compound  space group  system  theory  remark  result
SiC  P6₃mc  interstitial sodium at the basal 90° Shockley partial with an silicon core, 4H polytype, Burgers vector 1/3⟨1-100⟩, line along ⟨11-20⟩, glide plane (0001), core structure: glide set, with the single-period reconstruction, one defect per 12.3 Å of line  r²SCAN  this method missed its lab check in Si; the clean core has a lower form, which was corrected for  binding energy to the dislocation (positive = attractive) at a Fermi level 0.51 eV above the VBM 1.93 eV; binding energy to the dislocation (positive = attractive) at a Fermi level 2.07 eV above the VBM 1.94 eV
Si  Fd-3m  interstitial Ag at the 90° Shockley partial, Burgers vector 1/6⟨112⟩, line along ⟨110⟩, glide plane (111), core structure: glide set, with the single-period reconstruction, one defect per 15.4 Å of line  r²SCAN  this method missed its lab check; the clean core has a lower form, which was corrected for  binding energy to the dislocation (positive = attractive) at a Fermi level 0.08 eV above the VBM 0.99 eV; binding energy to the dislocation (positive = attractive) at a Fermi level 0.59 eV above the VBM 1.08 eV